Computed values

bare Au(111), ordered monolayer of the alcohol C8H18O (R-OH → RO* + ½ H2, R = octyl), 3.92 molecules per nm², 2 per cell
functional: rev-vdW-DF2
remark: this kind of calculation missed its lab check; such tilts were far too large; without the herringbone reconstruction
average tail tilt angle from the surface normal: 48.5 °

bare Ta(110) substrate, ordered monolayer of the phosphonic acid C6H7O3P (R-PO(OH)2 → RPO3* + H2, R = phenyl), molecular coverage 4.35 nm⁻², 2 per periodic cell
functional: rev-vdW-DF2
remark: this kind of calculation missed its lab check; such tilts were far too large
average tail tilt angle from the surface normal: 4.5 °

bare CoSi2(111), ending in a Si-Co-Si trilayer, ordered monolayer of the thiol C12H26S (R-SH → RS* + ½ H2, R = dodecyl), 4.1 molecules per nm², 2 per cell
functional: rev-vdW-DF2
remark: this kind of calculation missed its lab check; such tilts were far too large
average tail tilt angle from the surface normal: 47 °

bare Ni(111) substrate, ordered monolayer of the phosphonic acid C6H7O3P (R-PO(OH)2 → RPO3* + H2, R = phenyl), molecular coverage 3.85 nm⁻², 2 per periodic cell
functional: rev-vdW-DF2
remark: this kind of calculation missed its lab check; such tilts were far too large
average tail tilt angle from the surface normal: 11 °

hydroxylated α-Al2O3(0001), with 15.3 bridging OH per nm², ordered monolayer of the aminosilane C10H16F9NSi (O-H* + R-SiMe2(NMe2) → O-SiMe2R* + HNMe2, R = 1H,1H,2H,2H-perfluorohexyl), 2.56 molecules per nm², 2 per cell
functional: rev-vdW-DF2
remark: this kind of calculation missed its lab check; such tilts were far too large
average tail tilt angle from the surface normal: 36.5 °

bare W(110) substrate, ordered monolayer of the phosphonic acid C11H26NO3P (R-PO(OH)2 → RPO3H* + ½ H2, R = 11-aminoundecyl), molecular coverage 4.04 nm⁻², 2 per periodic cell
functional: rev-vdW-DF2
remark: this kind of calculation missed its lab check; such tilts were far too large
average tail tilt angle from the surface normal: 41.5 °

clean rutile SnO2(110), ordered monolayer of the sulfonic acid C10H5F17O3S (R-SO3H → RSO3* + H*, R = 1H,1H,2H,2H-perfluorodecyl, H* on a surface anion), molecular coverage 3.11 nm⁻², 2 per periodic cell
functional: rev-vdW-DF2
remark: this kind of calculation missed its lab check; sensitive to the slab's thickness; such tilts were far too large
average tail tilt angle from the surface normal: 31 °

clean TiO2 anatase (101), ordered monolayer of the alcohol C10H5F17O (R-OH → RO* + H*, R = 1H,1H,2H,2H-perfluorodecyl, H* on a surface anion), molecular coverage 3.45 nm⁻², 2 per periodic cell
functional: rev-vdW-DF2
remark: this kind of calculation missed its lab check; such tilts were far too large; protons moved, so the layer isn't quite the equation's product
average tail tilt angle from the surface normal: 30.5 °